DFT results

According to MS0, a Cs₂SeCl₆(110) slab (No. 225) (10.9 Å slab) has an ionization potential of 6.81 eV.

According to BEEF-vdW, a neutral niobium-site vacancy (VNb) in Nb-Ni compound Nb₃Ni (No. 223) (supercell of 32 atoms) has a density of states within about 0.4 eV of the Fermi energy of 1.099 states/eV per atom.

At the r²SCAN+rVV10 level, a neutral Co vacancy in NbCo2Cu (Fm-3m) (32-atom cell) shows a density of states within about 0.4 eV of the Fermi energy of 0.568 states/eV per atom.

At the r²SCAN+D3(BJ) level, a sheet of HfTiS₂Se₂ (No. 6) (2 ML) shows an ionization potential of 5.79 eV.

According to r2SCAN meta-GGA, Cd substituting for Ag in YAgIn5 (P4/mmm) (1 in 4) has a density of states within about 0.4 eV of the Fermi energy of 0.372 states/eV per atom.

At the AM05 level, the neutral rhodium self-interstitial (Rhᵢ) in ZrRhAs (zirconium rhodium arsenide) (No. 216) (24-atom host supercell, chemical potentials taken from the elemental phases) (remark: doubtful: it includes the strain energy of another functional's geometry) shows an energy of formation of 1.81 eV.

At the r²SCAN+D3(BJ) level, antimony on the sulfur site (SbS) (site 2 of 3) in ordered ZrS₁.₅Te₀.₅ (No. 12) (on 1 of 18 sublattice sites) shows an a-axis length of 14.23 Å, a b of 3.724 Å, a c lattice constant of 13.00 Å, a doped-site bond distance d_avg, averaged over the 3 nearest neighbours of 2.877 Å and a relative change in volume per atom of 0.441 %.

At the evGW@r²SCAN level, Al₄CO₄ (No. 36) shows a theoretical widest band gap in the vicinity of the Fermi level of 6.528 eV and a theoretical ε(lowest unoccupied) − ε(highest occupied) of 6.528 eV.

According to PET-OMat-S (machine-learned potential), a neutral iron-site vacancy (VFe) in Mn-Fe-Ni compound MnFe₂Ni (No. 139) (36-atom host supercell, chemical potentials taken from the elemental phases) has an energy of formation of 1.86 eV.

At the PBEsol+DMFT level, nickel on the gold site (NiAu) in Nb-Au compound NbAu₂ (No. 191) (on 1 of 18 sublattice sites) shows a largest screened d-shell local moment in the paramagnetic phase of 0.101 μB and a largest equal-time local magnetic moment of any d shell of 1.777 μB.

According to DFT (PBEsol), Ti3CuZn2CdSi2 (Amm2) has a formation energy per atom of -0.33 eV per atom.

According to rev-vdW-DF2, the (110) surface of AuSn₅P₄ (gold tin phosphide) (No. 139) (11.1 Å slab) (remark: doubtful: it includes the strain energy of another functional's geometry) has a surface energy of 0.54 J m⁻².

At the HSE06 hybrid DFT level, a (11-20) film of PbTe (lead telluride) (≈11 Å thick, Pb → Ge substitution at the outermost Pb sites) shows a theoretical electronic band gap of 0.37 eV.

According to r²SCAN-L, germanium on the carbon site (GeC) (site 2 of 2) in Hf₄Ti₂Al₃C₃ (hafnium titanium aluminum carbide) (No. 15) (on 1 of 6 sublattice sites) has a density of states within about 0.4 eV of the Fermi energy of 0.421 states/eV per atom.

At the DFT (PBEsol) level, the (10-10) surface of PtAs (P63/mmc) (6.7 Å film) shows a density of states within about 0.2 eV of the Fermi energy of 0.606 states/eV per atom.

According to r²SCAN+D3(BJ)-ATM, bismuth on the tellurium site (BiTe) (site 6 of 8) in ordered Cd₀.₃₇₅Hg₀.₆₂₅Te (No. 8) (on 1 of 16 sublattice sites) has an energy of substitution of 1.41 eV.